Within rev-vdW-DF2, the band of the Si-O stretch of OH bonded to Si (mixed with the motion of the slab's own bonds; the higher in wavenumber of 2 such; 2 modes per cell) at the reacting site before the step O-H* + O-Hf(C5H5)(NMe2)2* → (O)2Hf(C5H5)(NMe2)* + HNMe2 (earlier: HfCp(NMe2)3 binds at O-H and loses NMe2 as HNMe2) on OH-terminated amorphous SiO2 (4.1 OH nm⁻²) (lateral cell size 1.5 nm²) (remark: not checked against measurements; one small patch, and a learned potential made the glass) is found to have an infrared intensity (per cell, field normal to the surface) of 300 km/mol.
Within DFT (PBEsol), the band of the Si-H stretch of SiH bonded to two Ge and Si (one mode per cell) at the reacting site after the step SiH2Cl2(g) → SiHCl2* + H* (at the two atoms of one dimer (bare Si and bare Si)) on clean Si0.25Ge0.75(001)-2×1 (lateral cell size 2.5 nm²) (remark: not checked against measurements; the product may have lower forms) is found to have an infrared intensity (per cell, field normal to the surface) of 8.7 km/mol.
Within r2SCAN+rVV10, the band of the C-H stretch of CH2 bonded to C and N (the lower in wavenumber of 2 such; 3 modes per cell) at the reacting site after the step Si-H* + Hf(NEtMe)4 → Si-Hf(NEtMe)3* + HNEtMe on Si(111), with one H on each top Si atom (1.2 nm² cell) (remark: not checked against measurements; this method's intensities are noisy on Si and Ge, and weak ones by twofold or more; the product may have lower forms) is found to have an infrared intensity (per cell, field normal to the surface) of 130 km/mol.
Within rev-vdW-DF2, the band of the rock of CH3 bonded to N (mixed with the bend of OH bonded to two Al; the 2nd highest in wavenumber of 3 such; 2 modes per cell) at the reacting site after the step O-H* + SiMe2(NMe2)2 → O-SiMe2(NMe2)* + HNMe2 on hydroxylated α-Al2O3(0001), with 15.3 bridging OH per nm² (1.4 nm² cell) (remark: not checked against measurements; the product may have lower forms) is found to have an infrared intensity (per cell, field normal to the surface) of 2.9 km/mol.
Within DFT (PBEsol), the band of the rock of CH3 bonded to N (the 4th highest in wavenumber of 4 such; one mode per cell) at the reacting site after the step SiMe3(NMe2) → SiMe3* + NMe2* on bare AlN(10-10) (lateral cell size 0.9 nm²) (remark: not checked against measurements; the product may have lower forms) is found to have an infrared intensity (per cell, field normal to the surface) of 0.0 km/mol.
Within rev-vdW-DF2, the band of the rock of CH2 bonded to C and N (mixed with the rock of CH3 bonded to C; the lower in wavenumber of 2 such; 2 modes per cell) at the reacting site after the step Ge-H* + Hf(NEtMe)4 → Ge-Hf(NEtMe)3* + HNEtMe on H/Ge(100)-(2×1) at 1 ML coverage (one H on each dimerized Ge) (lateral cell size 1.3 nm²) (remark: not checked against measurements; the product may have lower forms) is found to have an infrared intensity (per cell, field normal to the surface) of 0.3 km/mol.
Within rev-vdW-DF2, the band of the bend of CH bonded to two C and Ru (the 6th highest in wavenumber of 7 such; 2 modes per cell) at the reacting site after the step aniline → NHPh* + H* (aniline dissociates at a bond to H) on bare ruthenium (0001) substrate (lateral cell size 1.0 nm²) (remark: not checked against measurements; the product may have lower forms) is found to have an infrared intensity (per cell, field normal to the surface) of 0.1 km/mol.
Within DFT (PBEsol), the band of the Si-N stretch of NH2 bonded to Si (mixed with the motion of the slab's own bonds; one mode per cell) at the reacting site after the step N-H* + Hf(NMe2)4 → N-Hf(NMe2)3* + HNMe2 on β-Si3N4(0001) with 6.0 NH2/nm² and 6.0 NH/nm² (lateral cell size 1.5 nm²) (remark: not checked against measurements; the product may have lower forms; rough, from few k-points) is found to have an infrared intensity (per cell, summed over both in-plane directions) of 170 km/mol.
Within r2SCAN+rVV10, the band of the bend of OH bonded to two Hf (the 3rd highest in wavenumber of 5 such; one mode per cell) at the reacting site before the step O-H* + O-HfCl3* → (O)2HfCl2* + HCl (earlier: HfCl4 binds at O-H and loses Cl as HCl) on HfO2(-111) (monoclinic, hydroxylated, terminal OH 2.3/nm², bridging OH 2.3/nm²) (lateral cell size 1.3 nm²) (remark: not checked against measurements) is found to have an infrared intensity (per cell, field normal to the surface) of 73 km/mol.
The band of the O-H stretch of weakly hydrogen-bonded OH bonded to Ga (2 modes per cell) on hydroxylated (010) surface of β-Ga2O3 with terminal and bridging OH densities of 5.8 and 5.8 nm⁻² respectively (lateral cell size 1.4 nm²) was studied in DFT (PBEsol) (remark: not checked against measurements), where its infrared intensity (per cell, field normal to the surface) equals 10 km/mol.
The band of the antisymmetric C-H stretch of CH3 bonded to Si (6 modes per cell) at the reacting site after the step Si-H* + SiMe3(NMe2) → Si-SiMe3* + HNMe2 on 4H-SiC(0001) with each surface Si atom singly terminated by hydrogen (lateral cell size 1.0 nm²) was studied in rev-vdW-DF2 (remark: not checked against measurements; the product may have lower forms), where its infrared intensity (per cell, field normal to the surface) equals 13 km/mol.
The band of the skeletal bend at C bonded to As and three C (mixed with the C-C stretch of CH3 bonded to C; rock of CH3 bonded to C; the highest in wavenumber of 3 such; 2 modes per cell) at the reacting site after the step AsH2C(CH3)3(g) → AsHC(CH3)3* + H* (at two bonded surface atoms (bare Al and bare As)) on clean AlAs(110) (lateral cell size 1.4 nm²) was studied in DFT (PBEsol) (remark: not checked against measurements; the product may have lower forms; rough, from few k-points), where its infrared intensity (per cell, summed over both in-plane directions) equals 6.9 km/mol.